Compound; Symmetry; Case; Functional; Calculated band gap [eV]; experiment
Hf2CBi; P63/mmc; -; SOGGA; 0.00; -
Fe4Co; P-3m1; (0001) face, film 19.2 angstroms in thickness; HSE06; 0.00; -
Cu2MoSe4; P-42m; sheet, 1 layer; LDA; 0.91; -
Ag4Zn5; I4/mmm; -; r2SCAN; 0.00; -
trichromium dicarbide; R-3c; (0001) face, film 9.1 angstroms in thickness; LDA; 0.00; bulk Cr3C2 (Pnma): band gap 0 eV (metallic, no gap)
CsHg2GaTe4; I222; (001) face, film 4.7 angstroms in thickness; HSE06; 2.82; -
CoPt2Cu2; R3m; (11-20) surface, 5.3 Å film; r2SCAN; 0.00; -
CdZn2SSe2; I-4m2; (100) face, film 4.0 angstroms in thickness; HISS; 3.39; -